Simulation summary

Within scalar-relativistic CCSD(T), the Ni + Os system (two neutral atoms in free space) (lowest electronic state found, unrestricted calculation) (remark: unlike r2SCAN's) is found to have a Nα − Nβ at R = 1.5 Å of 2.

Trimethylaluminium adsorbed on a full inhibitor layer of butanethiol (bound by BuSH → C4H9* + S* + ½ H2; 2.7 per nm²), less one molecule per cell, on clean (110) facet of W (1.48 nm² surface unit cell, gas-phase pressure of 10 Pa) was studied in transition-state theory on rev-vdW-DF2//r2SCAN+rVV10 (remark: not checked against measurements; with estimated vibrations), where its base-10 logarithm of the equilibrium fractional coverage of the intact adsorbate at 250 °C, without reactions equals -0.1.

Within r2SCAN-D4//PBE0-D3(BJ), the gas-phase reaction Fe(thd)2 → Fe(thd) + thd (thd: 2,2,6,6-tetramethyl-3,5-heptanedionato) (remark: not checked against measurements; a ground state's spin is unsure) is found to have a BDE_298 of 486.1 kJ mol⁻¹.

Within RPBE//rev-vdW-DF2, cementite-type Co3C (remark: not checked against measurements) is found to have a formation enthalpy at 298 K including harmonic vibrational contributions of 0.141 eV atom⁻¹.

Within DFT-PBEsol, perovskite KNbO3 ((001) film at +2% biaxial strain, space group Amm2) (remark: not checked against measurements) is found to have a minimum Γ-point optical phonon wavenumber (20-atom cell, without LO/TO splitting) of 94 cm-1 and a highest zone-centre optical phonon frequency in the 20-atom cell without LO-TO splitting of 877 cm-1.

An O atom (bonded to 3 In and 1 Ga; 3.12 Å from the defect) at interstitial H (charge -1; as a hydroxyl; nearest metals Zn at 2.6 Å, In at 2.7 Å, In at 2.7 Å, In at 2.7 Å and In at 2.9 Å) in a-InGaZnO4 (cooling rate 270 K/ps) was studied in HSE06 on r2SCAN geometries (remark: such values missed their lab check; a learned potential made the glass; it may ionize in a larger cell; metals trap two of the electrons, and in HSE06 such forms are almost never as stable as charge +1), where its nuclear quadrupole coupling constant C_Q of ¹⁷O equals 3.02 MHz.

Within optB86b-vdW, a heterostructure of monolayer WS2 on polar monolayer CuInP2Se6 (2×2/1×1 stacking, polar layer strained to match, polarization pointing toward WS2 on its Cu side) (remark: not checked against measurements) is found to have a valence band offset (VBO) of WS2 measured upward from the polar layer's valence band edge of -0.425 eV, a WS2 VBM with respect to the vacuum level below the polar layer of -6.170 eV, a CBM of WS2 relative to the CBM of the polar layer of 0.396 eV and an EC of WS2 relative to E_vac on the polar-layer side of the stack of -4.274 eV.

Within rev-vdW-DF2, Al–CH3CH(CH2)CH3 bond scission in Al(CH3CH(CH2)CH3)2Cl* yielding Al(CH3CH(CH2)CH3)Cl* and CH3CH(CH2)CH3* on the Al/Ir-terminated IrAl(110) slab (remark: this method missed its lab check; an adsorbate has partly split) is found to have a forward activation barrier from the adsorbed reactant of 0.58 eV.

inward migration of B at the CoSi2(111) surface with Si termination (2.0 B atoms per nm², from the lowest-energy adsorption site to the lowest-energy subsurface site at depth ≤ 2.58 Å) was studied in RPBE + harmonic transition-state theory on rescaled rev-vdW-DF2 geometries and vibrations (remark: not checked against measurements; the thin clean slab is slightly more stable with its upper planes slid), where its log10 k (k in s⁻¹) at 200 °C equals -1.8, its log10 k (k in s⁻¹) at 300 °C equals 0.7 and its log10 k (k in s⁻¹) at 400 °C equals 2.5.

Within ωB97M-V//ωB97X-D3(BJ), the gas-phase dissociative electron attachment e⁻ + GaBr3(NHMe2) → GaBr2(NHMe2)⁻ + Br (remark: not checked against measurements) is found to have a thermochemical threshold at 0 K of 1.33 eV.

Within optB88-vdW//r2SCAN+rVV10, MoCl5 adsorbed on a full inhibitor layer of trimethylamine (bound by NMe3 → C3H8N* + ½ H2; 3.3 per nm²) on clean (110) facet of Mo (simulation cell cross-section 1.54 nm²) (remark: not checked against measurements; the inhibitors move aside, over an unknown barrier) is found to have a ΔE_ads for the molecularly adsorbed state (negative = stable) of -3.92 eV.

Within DFT-r2SCAN, a Ga atom (bonded to 4 O; 2.40 Å from the defect) at an O vacancy holding one H (charge +1; as H on metal; the missing O was bonded to 3 Ga; nearest metals Ga at 1.9 Å, Ga at 2.4 Å, Ga at 2.6 Å, Ga at 3.0 Å and Zn at 3.3 Å) in amorphous Ga-Zn oxide (Ga:Zn = 2:1) (remark: not checked against measurements; a learned potential made the glass; includes a lasting rearrangement of the glass; without the cell's charged background, about 0.2 eV higher per unit of positive charge; with the core hole its sign may differ) is found to have an initial-state ΔBE(Ga 1s) vs. the Ga mean in the defect-free film of -0.72 eV and an initial-state chemical shift of the Ga 1s XPS binding energy from the same atom's defect-free value of -0.37 eV.

Within PBEsol on r2SCAN+rVV10 geometries, a polar o-phase (Pca21) ZrO2 (101) film with 8 layers of metal ions and vacuum on both sides (polar axis [001], adsorbates: Cl⁻ (positive face) and H⁺ (negative face), 1 each per 37 Å²) (remark: not checked against measurements) is found to have a specific surface energy (mean of both faces, relative to the crystal and free HCl at 0 K) of 1.06 J m-2, a total energy referenced to the bulk monoclinic (P21/c) crystal and isolated HCl molecules at T = 0 K of 359.3 meV per cation, an energy of the parent bulk crystal relative to the bulk monoclinic (P21/c) phase of 52.3 meV per cation and a reaction energy relative to the bare film per pair of charges added to the surfaces, with uptake of HCl (negative if favorable) of -3.344 eV.

Within r2SCAN + T-matrix and Boltzmann transport, Cl on C's site in 3C-SiC (F-43m) (charge +1, no free-carrier scattering, 1e20 defects/cm³) (remark: this method missed its lab check on dopants that give free carriers; may not be converged in the phonon mesh) is found to have a κ_lat at room temperature with the defects modeled as pure mass disorder of 368 W/(m·K).

The reaction [C2H3O2]* + HfI4 → I* + [C2H3O2]HfI3* at a full inhibitor layer of acetic acid (bound by AcOH → C2H3O2* + ½ H2; 6.7 per nm²) on clean (111) facet of Cu (1.48 nm² surface unit cell, gas-phase pressure of 10 Pa) was studied in transition-state theory on optB88-vdW//r2SCAN+rVV10 (remark: not checked against measurements; a product has no bond to the surface, and might desorb; the top may be a constrained point on the way into the layer; with estimated vibrations), where its log10 of the backward rate constant (s⁻¹) at 250 °C equals -1.2.

Within scalar-relativistic r2SCAN, the Cl + Co system (two neutral atoms in free space) (lowest-lying state found, measured from the free-atom dissociation limit) (remark: not checked against measurements; r2SCAN's free Co atom has a configuration that isn't the lowest in CCSD(T)) is found to have a V(r = 1.4 Å) of 6.191 eV, a V(r = 1.5 Å) of 2.167 eV, a V(r = 1.6 Å) of -0.528 eV and a V(r = 1.8 Å) of -3.172 eV.